Calculated properties

PtNiFe$_{2}$ (space group #123) was studied in RPA@PBEsol (remark: doubtful: it includes the strain energy of another functional's geometry), where its energy of mixing from FePt and FeNi in the P4/mmm structure equals -23.86 meV/atom.